Simulation summary

r²SCAN on r²SCAN+rVV10 geometries predicts that a Ru atom (bonded to 4 O, and to Co of the surface) of intact adsorbed RuO4 on bare CoSi2(111), ending in a Si-Co-Si trilayer (coverage 0.91 per nm²) (remark: partly dissociated, with a bond stretched by over 18%; may be in another magnetic state; at best metastable, as a reacted form is lower; a bond of the surface opens) has a ground-state Bader charge of Ru of 1.24 e, a net Bader charge of the core-ionized ruthenium atom, core-hole charge included of 0.85 e and a Bader electrons gained by the adsorbate upon core-hole creation (overestimates the charge transfer) of 1.21.